Computed values

PET-OMat-S (machine-learned potential) run on TaNbW2Al12 (Pmmm) finished: volume = 15.6 Å³ per atom